With HSEsol, we obtain for TiZr7Ag32Se32 in I-42m a magnetic moment per atom of 0.0 μB per atom.